Calculated properties

Task: estimate the PBEsol result for Sr2YIrO6 in P21/c.
Answer: average current spin polarisation with electron–phonon scattering alone -100 %, max. current spin polarization P$_{max}$ over all directions (e–ph scattering only) 100 %, magnitude of the average transport spin polarization (electron–phonon scattering only) 100 % and electron-phonon resistivity at 300 K along the direction of highest conductivity 72.65 μΩ-cm

Q: What does PBEsol give for intermetallic FeCoNi$_{2}$ in P4$_{2}$/mmc?
A: The average current spin polarisation with electron–phonon scattering alone is 95 %, the max. current spin polarization P$_{max}$ over all directions (e–ph scattering only) is 95 %, the magnitude of the average transport spin polarization (electron–phonon scattering only) is 95 % and the electron-phonon resistivity at 300 K along the direction of highest conductivity is 2.06 μΩ-cm.

Task: estimate the PBEsol result for Hf2Co17 in R-3m.
Answer: average current spin polarisation with electron–phonon scattering alone 90 %, max. current spin polarization P$_{max}$ over all directions (e–ph scattering only) 90 %, magnitude of the average transport spin polarization (electron–phonon scattering only) 90 % and electron-phonon resistivity at 300 K along the direction of highest conductivity 18.11 μΩ-cm

Q: What does PBEsol give for intermetallic Co$_{7}$Ni$_{8}$Ga in P4/mmm?
A: The average current spin polarisation with electron–phonon scattering alone is 81 %, the max. current spin polarization P$_{max}$ over all directions (e–ph scattering only) is 87 %, the magnitude of the average transport spin polarization (electron–phonon scattering only) is 81 % and the electron-phonon resistivity at 300 K along the direction of highest conductivity is 4.88 μΩ-cm.

Task: estimate the PBEsol result for ordered Fe$_{7}$Ga$_{0.5}$Al$_{0.5}$ in Cmmm.
Answer: average current spin polarisation with electron–phonon scattering alone 51 %, max. current spin polarization P$_{max}$ over all directions (e–ph scattering only) 63 %, magnitude of the average transport spin polarization (electron–phonon scattering only) 51 % and electron-phonon resistivity at 300 K along the direction of highest conductivity 24.06 μΩ-cm

Q: What does PBEsol give for intermetallic Co$_{4}$Ni$_{4}$Pd in I4/mmm?
A: The average current spin polarisation with electron–phonon scattering alone is 94 %, the max. current spin polarization P$_{max}$ over all directions (e–ph scattering only) is 95 %, the magnitude of the average transport spin polarization (electron–phonon scattering only) is 94 % and the electron-phonon resistivity at 300 K along the direction of highest conductivity is 2.29 μΩ-cm.

Q: What does PBEsol give for intermetallic Zr$_{3}$MnFe$_{8}$ in R3m?
A: The average current spin polarisation with electron–phonon scattering alone is 2 %, the max. current spin polarization P$_{max}$ over all directions (e–ph scattering only) is 20 %, the magnitude of the average transport spin polarization (electron–phonon scattering only) is 2 % and the electron-phonon resistivity at 300 K along the direction of highest conductivity is 28.85 μΩ-cm.

Task: estimate the PBEsol result for Fe3Ir in Fm-3m.
Answer: average current spin polarisation with electron–phonon scattering alone 36 %, max. current spin polarization P$_{max}$ over all directions (e–ph scattering only) 36 %, magnitude of the average transport spin polarization (electron–phonon scattering only) 36 % and electron-phonon resistivity at 300 K along the direction of highest conductivity 18.13 μΩ-cm